[r²SCAN+rVV10] unsupported 5-cation-layer ZrO2 (111) slab cleaved from the centrosymmetric orthorhombic Pbcn phase, indexed on a 5.0 × 5.6 × 5.2 Å cell, with 4 H2O taken up on each face per 48 Å² cell (remark: not checked against measurements; the Pbcn crystal isn't quite a minimum): E_form from bulk monoclinic P21/c and free molecular H2O at 0 K = 52.0 meV per cation
[DD-RSH-CAM] diamond-cubic Ge (Fd-3m, no. 227), Pt substitutional (remark: an unsure finite-size correction; unreliable, as a larger cell changes the relaxation energy greatly; this method missed its lab check on levels): average phonon energy ⟨ħω⟩ for hole trapping at a defect of charge -1 = 22 meV
[RPBE ΔSCF on r²SCAN+rVV10 geometries] (111) surface of iridium with 25% of its fcc hollows occupied by oxygen in a 2×2 superstructure, S atom (bonded to 3 Ir of the surface) of reacted COS (split into CO (on Ir) and S (on Ir)), coverage 0.98 per nm² (remark: not checked against measurements; other products may be lower): ΔE_B(S 2p3/2) relative to C-bonded S in COS gas with the surface's pre-adsorption work function added = -2.99 eV
[r²SCAN on r²SCAN+rVV10 geometries] bare CoSi2(111), ending in a Si-Co-Si trilayer, Si atom (bonded to 2 Cl, and to Co and Si of the surface) of intact adsorbed SiCl2, coverage 0.91 per nm²: Si Bader charge (ground state) = 1.57 e, QTAIM charge of Si in the presence of the core hole, including the hole's charge = 0.69 e, Bader electrons gained by the adsorbate upon core-hole creation (overestimates the charge transfer) = 1.41
[LAK on r²SCAN geometries] non-crystalline In–Ga–Zn oxide with [In]:[Ga]:[Zn] = 2:1:3, O atom (bonded to 1 In, 1 Ga and 2 Zn; 3.54 Å from the defect) at interstitial H (charge +1; as a hydroxyl; nearest metals Zn at 2.4 Å, Zn at 2.4 Å, In at 2.7 Å, In at 2.8 Å and In at 2.8 Å) (remark: such values missed their lab check; a learned potential made the glass): NQCC C_Q for ¹⁷O = -2.67 MHz
[DFT (PBEsol)] perovskite CaTiO3 with 1 Al for Ti and 1 F for O in 8 formula units, lowest arrangement found, stress-free, space group P1, pseudocubic axes a ≤ b ≤ c (remark: the same calculation in PBEsol on the r2SCAN+rVV10 structure missed its lab check): electronic contribution to the permittivity along a = 5.75, high-frequency relative permittivity ε_∞ in the b direction = 5.79, cc component of the high-frequency dielectric tensor ε_∞ = 5.64
[LC-ωPBE-D3(BJ)/SMD//B3LYP-D4] the aqueous cleavage of the Si-O bond of Si(OH)2F-OSiH3 (a cluster model of SiO2) by water, 3 further explicit waters, in pure water, associative path (remark: this method missed its lab check; in ωB97M-V/SMD it lies below a neighboring minimum, so is no barrier from that side): ΔG of TS2 vs. separated reactants (H transfer, 25 °C) = 44.6 kJ mol⁻¹
[r²SCAN+rVV10] amorphous HfO2 with 6.7 OH per nm², inhibitor layer of (diethylamino)trimethylsilane (bound by SiMe3(NEt2) + H* → SiC3H9* + C4H11N), 1.19 nm² cell, 0.8 molecules per nm² (remark: one patch of a glass that a learned potential made): highest occupied Kohn-Sham eigenvalue of the slab, measured from the vacuum level = -5.68 eV, lowest unoccupied level of the slab relative to vacuum = -1.40 eV
[scalar-relativistic r²SCAN] an isolated pair of neutral Br and Rb atoms, lowest electronic state found, the interaction energy over the bare nuclei's repulsion (remark: not checked against measurements): φ(r = 2.2 Å) = -0.000116, φ(r = 2.4 Å) = -0.000360
[r²SCAN+rVV10] initially clean Ag(111) after adsorption of 13.9 Cl atoms per nm², reaction 1/2 Cl2(g) → Cl(surface), 0.86 nm² cell (remark: this method missed its lab check; a rebuilt layer, which a real surface needn't reach): ΔE_r averaged over coverage from 0 to this value = -1.52 eV, mean ΔE_rxn from 10.4 nm⁻² up to this coverage = -1.28 eV
[LAK on r²SCAN geometries] a-InGaZnO4 model prepared by cooling at 270 K/ps, O atom (bonded to 1 In, 1 Ga and 1 Zn; 3.73 Å from the defect) at interstitial H (charge -1; as a hydroxyl; nearest metals Zn at 2.5 Å, In at 2.5 Å, In at 2.7 Å, Zn at 2.7 Å and Zn at 2.8 Å) (remark: such values missed their lab check; a learned potential made the glass; the structure isn't a minimum in HSE06; it may ionize in a larger cell; metals trap two of the electrons, and in HSE06 such forms are almost never as stable as charge +1; includes a lasting rearrangement of the glass): NQCC C_Q for ¹⁷O = 4.36 MHz
[r²SCAN-D4//PBE0-D3(BJ)] gas-phase reaction MgEtCl → MgCl + Et (remark: not checked against measurements): bond dissociation enthalpy, ΔH_298 = 207.0 kJ mol⁻¹